According to rev-vdW-DF2//r2SCAN+rVV10, a full inhibitor layer of butanethiol (bound by BuSH → C4H9S* + ½ H2) on Ru(0001), with a quarter layer of O in hcp hollows (2×2) (1.76 nm² cell, 5.7 molecules per nm²) (remark: r2SCAN+rVV10 missed its lab check on layers' densities and losses) has a mean reaction energy per molecule of -1.62 eV.
According to r2SCAN+rVV10, a full inhibitor layer of butanethiol (bound by BuSH → C4H9S* + ½ H2) on (110) face of tungsten with a half monolayer of atomic oxygen adsorbed in threefold hollow positions (2×1 periodicity) (A = 1.70 nm², θ = 5.3 molecules nm⁻²) (remark: this method missed its lab check on layers' densities and losses) has a mean reaction energy per molecule of -1.84 eV.
At the optB88-vdW//r2SCAN+rVV10 level, a full inhibitor layer of dichlorodimethylsilane (bound by SiMe2Cl2 + H* → SiC2H6Cl* + HCl) on amorphous HfO₂ film surface with an areal OH density of 6.7/nm² (A = 1.19 nm², θ = 3.3 molecules nm⁻²) (remark: r2SCAN+rVV10 missed its lab check on layers' densities and losses; one patch of a glass that a learned potential made) shows a mean reaction energy per molecule of -0.45 eV.
At the optB88-vdW//r2SCAN+rVV10 level, a full inhibitor layer of benzoic acid (bound by PhCOOH → C7H5O2* + ½ H2) on bare TiN(100) (1.78 nm² cell, 5.6 molecules per nm²) (remark: r2SCAN+rVV10 missed its lab check on layers' densities and losses; its electronic state is in doubt) shows a mean reaction energy per molecule of -2.62 eV.
According to rev-vdW-DF2//r2SCAN+rVV10, a full inhibitor layer of trimethoxy(propyl)silane (bound by Si(nPr)(OMe)3 → SiC6H15O3* + ½ H2) on bare cubic TaN(100), distorted (1.54 nm² cell, 1.3 molecules per nm²) (remark: r2SCAN+rVV10 missed its lab check on layers' densities and losses; its electronic state is in doubt) has a mean reaction energy per molecule of -2.48 eV.